DFT results

According to DFT-r2SCAN, the (10-11) surface of BaCd2P2 (space group P-3m1) (3.4 Å film) has an E_vac − E_CBM of 2.39 eV.
According to DFT-PBEsol, a (11-20)-oriented trigonal AlInNSb surface (space group P3m1) (3.9 Å film) has an E_vac − E_CBM of 3.64 eV.